First-principles data

## PtNi5Al6 (space group Pmmm)
r²SCAN results
a-axis length: 2.918 Å
b lattice parameter: 5.776 Å
c-axis lattice parameter: 8.690 Å

## YAlN2 (space group Pna21), (010) surface, 7.0 Å film
optB88-vdW results
remark: doubtful: it includes the strain energy of another functional's geometry
γ_surf: 1.6 J m-2

## MnGaSn (001) (space group I4/mmm), thickness t = 12.2 Å
r²SCAN results
remark: doubtful
WF: 4.7 eV

## Ba4IrO6 (space group R-3c), indium replacing iridium, 1 in every 4 substituted
r²SCAN results
M_tot per cell: 4 μ_B
maximum local spin moment: 0.686 μ_B